DFT results

DFT (PBEsol) run on AuBO2 (Cc) finished: theoretical band gap = 1.15 eV
PBEsol+D3(BJ) run on tetragonal ordered Rb0.5Li0.5Cl (P4/nmm, #129), +1.6% uniaxial strain along [001] finished: theoretical band gap = 4.69 eV
LAK run on Mg3SnO (Pm-3m) finished: theoretical band gap = 0.00 eV
DFT (r2SCAN) run on triclinic CuHg2GaSe3S (P1, #1) (remark: doubtful: the gap is so narrow that the bands may be crossed or inverted) finished: theoretical band gap = 0.03 eV